Computed values

[rev-vdW-DF2//r²SCAN+rVV10] clean Si(001)-(2×1) with a top layer of P, neutral Bi atom on Si's site, 2.36 nm² cell (remark: r2SCAN+rVV10 missed its lab check): second-layer (first subsurface layer) segregation energy, referenced to the ninth layer, negative if favourable = -1.03 eV, E_seg(9→3), inter-row site, negative = favourable = -0.47 eV, layer-9-to-layer-4 segregation energy, inter-row position, negative values favour segregation = -0.31 eV, energy of the atom in the fourth layer under a dimer row relative to the ninth layer = 0.29 eV, segregation energy from the ninth to the sixth atomic layer, negative if favourable = -0.01 eV